Calculated properties

| crystal | symmetry | method | remark | result |
|---|---|---|---|---|
| hexagonal Zr5NiSb3 | P63/mcm | r2SCAN meta-GGA | - | electronic density of states N(E_F) with SO coupling 0.68 per eV per atom |
| monoclinic BaGaPaO5 | C2/c | HSE06 hybrid DFT | - | calculated min. direct gap 5.32 eV; bandgap calculated with spin–orbit coupling (SOC) 5.01 eV; calculated smallest same-k valence-to-conduction gap with SOC 5.03 eV |
| orthorhombic Hf6PdC4 | Cmcm | r2SCAN meta-GGA | - | electronic density of states N(E_F) with SO coupling 0.27 per eV per atom |
| Mn2TeS6 | C2/m | r²SCAN+rVV10 | - | ⟨q_Bader⟩(Mn) 1.33 e; ⟨q_Bader⟩(Te) 1.28 e; ⟨q_Bader⟩(S) -0.66 e |
| monoclinic C14H12CuN4O4 | P21/c | r²SCAN+rVV10 | - | Cu 3d orbital occupancy per atom 9.3; occupied Cu 3d band centre relative to the VBM -2.27 eV; C 2p orbital occupancy per atom 2.6; occupied C 2p band centre relative to the VBM -5.64 eV; O 2p orbital occupancy per atom 4.7; occupied O 2p band centre relative to the VBM -3.70 eV |
| monoclinic Cu6ZnGa2 | C2/m | r2SCAN meta-GGA | - | incompressibility 142 GPa |
| tetragonal SrMnAgP | P4/nmm | r2SCAN meta-GGA | - | Mn NQCC (absolute value) 14.3 MHz; maximum manganese nuclear quadrupole resonance (NQR) frequency 4.30 MHz; silver electric field gradient (V_zz) 12.1 ×10²¹ V/m²; electric field gradient asymmetry η at the silver nucleus 0.00; phosphorus electric field gradient (V_zz) -0.61 ×10²¹ V/m²; electric field gradient asymmetry η at the phosphorus nucleus 0.00 |
| monoclinic Rb2CmTe3O12 | C2/m | r²SCAN shifted to the HSE06 gap | - | long-wavelength limit of the optical refractive index n_∞ 1.92; high-frequency dielectric constant ε_∞ 3.69; real part of the complex refractive index at 589 nm 2.06; Δn(λ → ∞) 0.145; birefringence value (Δn) at λ = 589 nm 0.331; optical absorption edge at 1 μm⁻¹ (direct transitions only) 1.69 eV |
| orthorhombic UNp2O6 | Immm | r2SCAN meta-GGA | - | electron DOS effective mass 8.1 mₑ; 300 K effective density of conduction-band states N_C 5.8e+20 per cm³; E(next same-spin CB) − E(lowest CB) 0.00 eV; hole effective mass m_p* 11 mₑ; density-of-states mass m_d* for holes 15 mₑ; effective density of states in the valence band at room temperature 1.4e+21 per cm³ |
| rhombohedral Au2BiSb2 | R-3m | r²SCAN+rVV10 | - | Au 5d PDOS at E_F (states/eV/Au atom) 0.11; Bi 6s PDOS at E_F (states/eV/Bi atom) 0.016; Bi 6p PDOS at E_F (states/eV/Bi atom) 0.61; Sb 5s PDOS at E_F (states/eV/Sb atom) 0.045; Sb 5p PDOS at E_F (states/eV/Sb atom) 0.55 |
| Li4ScPu3Se8 | R-3m | r2SCAN meta-GGA | - | total magnetic moment per atom 0.94 μ_B/atom |
| monoclinic RbPrW2O8 | C2/c | r2SCAN meta-GGA | 4f levels left out | calculated electronic band gap 4.26 eV |